| formula | case | functional | remark | result |
|---|---|---|---|---|
| amorphous Ga2O3 | Ga atom (with a share of the trapped electrons; neighbours O at 1.91, 1.95 and 2.01 Å; nearest metal Ga at 2.45 Å; 1.63 Å from the defect) at an O vacancy holding one H (charge -1; as H on metal; the missing O was bonded to 3 Ga; nearest metals Ga at 1.1 Å, Ga at 1.6 Å, Ga at 2.5 Å, Ga at 3.1 Å and Ga at 3.4 Å) | r²SCAN | such values missed their lab check; a learned potential made the glass; metals trap two of the electrons, and in HSE06 such forms are almost never as stable as charge +1 | ⁷¹Ga C_Q -26.6 MHz; EFG tensor asymmetry 0.43 |
| a-In–Ga–Zn–O with cation ratio In:Ga:Zn = 3:1:2 | Ga atom (bonded to 4 O; 2.92 Å from the defect) at interstitial H (charge -1; as a hydroxyl; nearest metals In at 2.7 Å, In at 2.8 Å, In at 2.8 Å, Ga at 2.9 Å and Zn at 3.3 Å) | HSE06 on r2SCAN geometries | such values missed their lab check; a learned potential made the glass; it may ionize in a larger cell; metals trap two of the electrons, and in HSE06 such forms are almost never as stable as charge +1 | ⁷¹Ga C_Q 9.8 MHz |
| a-In–Ga–Zn–O with cation ratio In:Ga:Zn = 2:1:1 | Ga atom (bonded to 4 O; 2.40 Å from the defect) at an O vacancy holding two H (charge +2; as one H on metal and a hydroxyl; the missing O was bonded to 2 Ga and 1 Zn; nearest metals Ga at 1.8 Å, Ga at 1.9 Å, Zn at 2.1 Å, Ga at 2.5 Å and Ga at 3.7 Å) | LAK on r2SCAN geometries | such values missed their lab check; a learned potential made the glass | ⁷¹Ga C_Q -11.1 MHz |
| amorphous Ga-Zn-O with Ga:Zn = 5:1 | Ga atom (bonded to 4 O; 3.43 Å from the defect) at an O vacancy (charge 0; the missing O was bonded to 3 Ga; nearest metals Ga at 1.5 Å, Ga at 1.6 Å, Ga at 2.2 Å, Ga at 3.4 Å and Ga at 3.7 Å) | HSE06 on r2SCAN geometries | such values missed their lab check; a learned potential made the glass | ⁷¹Ga C_Q -19.2 MHz |
| a-In–Ga–Zn–O with cation ratio In:Ga:Zn = 1:1:2 | Ga atom (bonded to 4 O and 1 H; to 4 O without the defect; 1.78 Å from the defect) at an O vacancy holding one H (charge -1; as H on metal; the missing O was bonded to 2 Ga and 1 Zn; nearest metals In at 1.8 Å, Zn at 2.1 Å, Ga at 2.7 Å, In at 3.0 Å and Ga at 3.1 Å) | r²SCAN | such values missed their lab check; a learned potential made the glass; it may ionize in a larger cell; metals trap two of the electrons, and in HSE06 such forms are almost never as stable as charge +1 | ⁷¹Ga C_Q 22.4 MHz; EFG tensor asymmetry 0.31 |
| amorphous In-Ga-O with In:Ga = 1:1 | Ga atom (bonded to 6 O at 1.88 to 2.16 Å), defect-free, melt-quenched sample 1 | LAK on r2SCAN geometries | such values missed their lab check; a learned potential made the glass | ⁷¹Ga C_Q -21.5 MHz |
| a-In–Ga–Zn–O with cation ratio In:Ga:Zn = 1:2:1 | Ga atom (with a share of the trapped electrons; neighbours O at 1.84, 1.92 and 1.94 Å; nearest metal Ga at 2.47 Å; 1.61 Å from the defect) at an O vacancy (charge 0; the missing O was bonded to 3 Ga; nearest metals Ga at 1.6 Å, Ga at 1.6 Å, Ga at 2.4 Å, Ga at 3.2 Å and Zn at 3.4 Å) | LAK on r2SCAN geometries | such values missed their lab check; a learned potential made the glass; the sign means little, as η is near 1 | ⁷¹Ga C_Q -20.0 MHz; EFG tensor asymmetry 0.84 |
| amorphous In-Ga-Zn oxide (In:Ga:Zn = 1:3:2) | Ga atom (bonded to 4 O; 3.53 Å from the defect) at interstitial H (charge -1; as H on metal; nearest metals Ga at 1.5 Å, Zn at 2.6 Å, Ga at 3.0 Å, Ga at 3.0 Å and Ga at 3.1 Å) | LAK on r2SCAN geometries | such values missed their lab check; a learned potential made the glass; usually not the lowest form at this charge | ⁷¹Ga C_Q -10.8 MHz |